Simulation summary

am-SiO$_{2}$ with a surface concentration of 4.1 Si-CH$_{3}$ moieties per nm², surface O atom (bonded to 2 Si; 2.8 Å below the adsorbate-free surface's top heavy atom) beside reacted hexafluorobutadiene (split into C5H3F5 (with CH3 from the slab, with no bond to the surface) and F (on Si)), adsorbate coverage of 0.69 per nm² | r2SCAN ΔSCF on r2SCAN+rVV10 geometries (remark: its lab check passed, but had no case like this; one small patch, and a learned potential made the glass; other products may be lower) | core-level O 1s binding energy (from the vacuum level of the adsorbate-free surface, calibrated to one measured line) 537.44 eV | core-level O 1s binding-energy shift (relative to the substrate's own line) 0.11 eV | initial-state part of the O 1s shift (relative to the substrate's own line) -0.03 eV | final-state (screening) part of the O 1s shift (relative to the substrate's own line) 0.14 eV
InGaZnO$_{4}$ (P2/m, no. 10), O$_{i}$ defect, Ga/Zn row ordering, q = 0, O site with d(Ga–O) = 1.94 Å (×1) and d(In–O) = 2.21–2.23 Å (×3) | r²SCAN (remark: such values missed their lab check, which had only other elements) | initial-state Ga 2p binding-energy shift from the perfect crystal (one atom 1.9 Å from the defect's centre) -0.08 eV | initial-state In 3d binding-energy shift from the perfect crystal (one atom 2.2 Å from the defect's centre) -0.04 eV | initial-state In 3d binding-energy shift from the perfect crystal (mean over 2 atoms 3.0 Å from the defect's centre) -0.06 eV | initial-state Zn 2p binding-energy shift from the perfect crystal (mean over 2 atoms 3.1 Å from the defect's centre) 0.01 eV
isolated system of one neutral fluorine atom and one neutral rhodium atom, lowest electronic state found, unrestricted calculation | scalar-relativistic r2SCAN | expectation value of S² (0.5 Å apart) 2.10 | expectation value of S² (0.6 Å apart) 2.08 | expectation value of S² (0.7 Å apart) 2.05 | expectation value of S² (0.8 Å apart) 2.01 | expectation value of S² (0.9 Å apart) 2.00 | expectation value of S² (1 Å apart) 2.01
Mo$_{3}$Si (Pm-3n, no. 223), molybdenum atoms randomly occupying silicon lattice sites, 12.0 defects per 100 lattice sites, i.e. 48% of the Si sublattice | r2SCAN on PBEsol geometries | density of states at the Fermi level 0.60 states/(eV atom)
single Rh adatom at an A-type step on Rh(111) with Mn in every other edge site | PBEsol (remark: the adatom is metastable, as it's lower once it enters or rearranges the surface; the added element's arrangement is assumed) | distance to the nearest Rh atom (at the step's foot) 2.51 Å | Bader charge (at the step's foot) -0.13 e | magnitude of its Hirshfeld spin moment (at the step's foot) 0.09 μB
CH$_{3}$C adlayer on the N/Ti-terminated TiN(100) surface, in-plane cell area 1.07 nm² | RPBE//rev-vdW-DF2 (remark: not checked against measurements) | mean formation energy per adsorbate (0.9 per nm², against CH4(g) and H2(g)) 3.68 eV | mean formation energy per adsorbate (1.9 per nm², against CH4(g) and H2(g)) 3.69 eV | mean formation energy per adsorbate (3.7 per nm², against CH4(g) and H2(g)) 3.73 eV | mean formation energy per adsorbate (4.7 per nm², against CH4(g) and H2(g)) 3.77 eV | mean formation energy per adsorbate (5.6 per nm², against CH4(g) and H2(g)) 3.79 eV | mean formation energy per adsorbate (6.5 per nm², against CH4(g) and H2(g)) 3.87 eV
formation of Al(N(CH$_{3}$)$_{2}$)* and I* from Al(N(CH$_{3}$)$_{2}$)I* on the Al$_{3}$Sc(111) surface terminated by aluminum and scandium | rev-vdW-DF2 | Al-I distance in the transition state (breaking bond) 3.10 Å | magnitude of the transition state's imaginary frequency (rigid slab) 52 cm-1 | net Bader charge on the adsorbate in the transition state -0.63 e | zero-point correction to the forward barrier -0.03 eV
Pd (Fm-3m), N migration by the interstitial mechanism | r2SCAN+rVV10 + harmonic transition-state theory on rescaled r2SCAN geometries and vibrations (remark: the same calculation in r2SCAN missed its lab check on diffusivities; run without spin, though r2SCAN would give the crystal moments) | log10 of the diffusivity in m²/s (100 °C) -19.9 | log10 of the diffusivity in m²/s (400 °C) -13.9 | log10 of the diffusivity in m²/s (800 °C) -11.2 | activation energy of diffusion (Arrhenius slope at 400 °C) 0.98 eV | log10 of the diffusion prefactor D0 in m²/s (400 °C) -6.6
clean Ru(0001) surface, reaction RuO4 → RuO3* + O* at a full inhibitor layer of acetic acid (bound by AcOH → C2H3O2* + ½ H2; 7.6 per nm²), less one molecule per cell,, A = 1.57 nm² per cell | r2SCAN+rVV10 | reacting Ru-O distance at the transition state (shorter of two) 1.88 Å | reacting Ru-O distance at the transition state (longer of two) 2.25 Å | reacting Ru-Ru distance at the transition state 2.73 Å
atomic N adsorbate on the Si-terminated TaSi$_{2}$ (10-12) facet, 1.0 N/nm², most stable site | rev-vdW-DF2 | largest displacement of a host atom 0.73 Å | strain energy of the host lattice 0.57 eV
Mo(110)-(2×1) with 0.5 ML of O in threefold hollow sites, O atom (bonded to S, and to Mo of the surface) of intact adsorbed MeSO3H, adsorbate coverage of 0.89 per nm² | RPBE ΔSCF on r2SCAN+rVV10 geometries (remark: not checked against measurements; at best metastable, as a reacted form is lower) | core-level O 1s binding-energy shift (relative to O bonded to S in gaseous MeSO3H, after adding the adsorbate-free surface's work function) -1.29 eV
Si substituting for Al at the Σ9 (221)[1-10] symmetric tilt grain boundary in CsCl-type RuAl, substituting on the most compressed Al site, one solute atom per 0.80 nm² | r²SCAN (remark: not checked against measurements) | segregation energy from a substitutional site in bulk RuAl (negative if bound) -0.32 eV
perovskite SrHfO3 with 1 Nb for Hf and 1 N for O in 8 formula units, lowest arrangement found, stress-free, space group P1 | DD-PBE0 on r2SCAN+rVV10 geometries (remark: not checked against measurements) | calculated band gap 4.78 eV
Si vacancy near the interface of HfO2/SiO2 on Si0.75Ge0.25(001) strained to Si, 1.7 Å into the Si0.75Ge0.25 from interface 1, the upper (001) face of Si0.75Ge0.25 against SiO2, at a site bonded to 1 Ge + 3 Si, Fermi level at the VBM of Si0.75Ge0.25, against Si | r²SCAN (remark: one site in one model; includes a wider rearrangement of the stack; not checked against measurements) | formation energy (charge -1) 3.30 eV
β-Si$_{3}$N$_{4}$, Mg$_{Si}$ defect, charge -1, spin 1/2, about Cs symmetry, nucleus: Si with 4 N at 1.72 to 1.74 Å, 1.74 Å from the atom with the most spin, mean of 2 alike | r2SCAN on HSE06 geometries | net spin on the atom (in its Voronoi cell) 0.001 electrons
zinc-blende SiC, S$_{C}$ defect, [defect] = 1×10²⁰ cm⁻³, q = +2, ignoring scattering from mobile carriers | HSE06 (partly with r2SCAN force constants) + T-matrix and Boltzmann transport (remark: the same calculation in r2SCAN missed its lab check on dopants that give free carriers; the defect's scattering is probably a little low; may not be converged in the phonon mesh) | lattice thermal conductivity at 300 K (with only the defect's force-constant change) 387 W/(m K)
Cu2O(100) with 5.6 bridging OH per nm² (a model of copper's native oxide), (ethylcyclopentadienyl)(pyrrolyl)ruthenium adsorbed, 1.43 nm² cell | optB88-vdW//r2SCAN+rVV10 (remark: not checked against measurements) | molecular adsorption energy (negative if bound) -1.22 eV
Ba-doped tetragonal (P42/nmc) Hf$_{0.5}$Zr$_{0.5}$O$_{2}$ with Ba on 9.38% of cation sites and compensating vacancies on 4.69% of O sites, zero stress, one Zr$_{15}$Hf$_{14}$Ba$_{3}$O$_{61}$ special quasirandom structure (SQS) | r²SCAN (remark: not checked against measurements; the tetragonal cell is distorted, and is tetragonal only on average) | shortest edge of the pseudocubic cell 5.171 Å | middle edge of the pseudocubic cell 5.185 Å | longest edge of the pseudocubic cell 5.213 Å
gaseous FeF3, name: iron trifluoride | ωB97M-V without VV10//ωB97X-D3(BJ) (remark: not checked against measurements) | mean static electronic polarizability 4.31 Å³
excess hydrogen atom in a-TaN, averaged over supercells, no ZPE correction | PBEsol on rescaled r2SCAN geometries (remark: not checked against measurements; a learned potential made the glass) | solution energy at the most stable site (per atom, from H2 gas) -0.44 eV
gaseous RuCp(CO)2, name: dicarbonyl(cyclopentadienyl)ruthenium | ωB97M-V//ωB97X-D3(BJ) | Ru 4d share of the extra electron's orbital in the relaxed anion 78 % | Ru 5s share of the extra electron's orbital in the relaxed anion 11 % | C 2p share of the extra electron's orbital in the relaxed anion 7 % | root-mean-square radius of the extra electron's orbital in the relaxed anion 1.4 Å
aqueous oxidation of the Si-Si bond of SiH(OSiH3)(SiH3)-SiH3 (a cluster model of silicon's native oxide) by HO2⁻, 1 M etchant, +3 explicit H2O, multi-step oxidation | ωB97M-V/SMD//B3LYP-D4 (remark: this method missed its lab check; the change with temperature is unreliable) | Gibbs energy barrier at 80 °C (largest rise from the reactants or any minimum reached first) 37.8 kJ/mol | log10 of the Eyring rate per bond in s⁻¹ (80 °C, 1 mol/L of etchant) 7.3
(MeCp)Ir(CHD)/N$_{2}$H$_{4}$ thermal ALD process for Ir on Ir(111), doses: 10 Pa for 2 s then 100 Pa for 10 s, with 5 s purges, chd: 1,3-cyclohexadiene | a mean-field microkinetic model on rev-vdW-DF2 (worse than guessing on published processes) (remark: this model missed its lab check; the model has no sink for the precursor's carbon, so any that stays limits growth; no growth of Ir, with solid C favoured; that may be false, as this functional puts deposition too far uphill) | net Ir growth per cycle (200 °C) 0.00 atoms/nm² | net Ir growth per cycle (300 °C) 0.00 atoms/nm²
amorphous hydrogenated carbon (a-C:H) containing 36 at.% hydrogen (C$_{96}$H$_{54}$ model), one NO molecule, at the bottleneck of a single glass model, 21-ring of C atoms, centered 1.29 Å from the nearest atom of the undeformed glass, closest gas–glass pair O–H at 2.07 Å | r2SCAN+rVV10 (remark: the glass is a bond-switching model; the search can miss sites where the gas takes an electron or reacts) | length of the hop over the barrier 4.9 Å | largest net move of an atom of the glass in the hop over the barrier 0.4 Å | barrier of that single hop from its shallower side (at coarser settings) 0.98 eV | barrier of that single hop from its deeper side (at coarser settings) 1.28 eV
gaseous VF4⁻, triplet, anion of: vanadium tetrafluoride | ωB97X-D3(BJ) | Hirshfeld charge on the V atom 0.42 e | Hirshfeld charge on each F atom -0.35 e | Hirshfeld spin population on the V atom 1.81 | Hirshfeld spin population on each F atom 0.05
lone yttrium atom on a free-standing one-layer 1H-MoS$_{2}$ membrane with a top-side S vacancy dimer | rev-vdW-DF2 on r2SCAN+rVV10 geometries (remark: not checked against measurements; the top is a crossing of two electronic states) | barrier to pass through the sheet from where it lands (from above) 4.91 eV | barrier to pass through the sheet from where it lands (from below) 3.08 eV
SiGe:Al (F-43m, [Al] = 1.5×10²¹ cm⁻³, 6.25% of the Ge sublattice), neutral dopants arranged periodically in an ordered alloy, fixed undoped r2SCAN cell, without spin-orbit interaction | TASK on r2SCAN geometries (remark: not checked against measurements) | Fermi level below the valence band edge (undoped host with as many holes in jellium) 0.499 eV
all-(111) fcc Rh/rock-salt TiN/fcc Rh junction with 11 atomic planes of N-terminated TiN, written from the bottom layer up, lattice-matched with 9:7:9 surface cells, strains up to 1.2%, close-packed rows misoriented by 19° at the lower interface and 19° at the upper, upper lead a twin of the lower | r²SCAN (remark: an idealized interface) | interlayer spacing (between the TiN and the upper Rh) 1.88 Å | shortest N-Rh distance (between the TiN and the upper Rh) 1.99 Å | shortest Ti-Rh distance (between the TiN and the upper Rh) 2.92 Å
clean Co(0001) surface, C atom (bonded to 3 H and C; one of 2 alike) of intact adsorbed acetylacetone (enol), adsorbate coverage of 1.19 per nm² | PBEsol ΔSCF on r2SCAN+rVV10 geometries (remark: its lab check passed, but had no case like this) | core-level C 1s binding energy (from the Fermi level, calibrated to one measured line) 284.50 eV
gas-phase DI channel e⁻ + BOCl → 2e⁻ + BCl⁺ + O | PBE0-D3(BJ)//ωB97X-D3(BJ) (remark: not checked against measurements) | thermochemical threshold energy at 0 K 17.95 eV
reaction Mo(Cp)* + H* → Mo* + CpH* on Si-terminated hexagonal MoSi2(10-11) | harmonic transition-state theory on rev-vdW-DF2 (remark: this method missed its lab check on barriers; only an estimate, as no saddle converged) | log10 of the forward rate constant in s⁻¹ (200 °C, per site at unit coverages) -20.4 | log10 of the forward rate constant in s⁻¹ (300 °C, per site at unit coverages) -14.5 | log10 of the forward rate constant in s⁻¹ (400 °C, per site at unit coverages) -10.3 | log10 of the backward rate constant in s⁻¹ (300 °C, per site at unit coverages) 3.5
freestanding Hf$_{0.5}$Zr$_{0.5}$O$_{2}$ membrane with (011) faces and 8 cation layers, derived from the polar oIII polymorph (Pca2_1), polar axis c, Hf and Zr in alternate planes, with 1 × (O replaced by NH) on each face per 37 Å² cell, faces named by its polarization as cut | r2SCAN+rVV10 (remark: not checked against measurements; the film left that phase as it relaxed, and what it became depends on the search; sensitive to the arrangement of H) | vacuum level at the polarization's positive face minus that at its negative face -0.03 eV